Computed values

DFT-PBEsol gives the (100) surface of Hf2RuGe2 in P4/mbm (6.4 Å film) a surface energy per unit area of 2.1 J/m^2.

DFT-r2SCAN predicts that the (100) CuNpPO surface in No. 129 (3.7 Å thin film) has a surface energy per unit area of 1.0 J/m^2.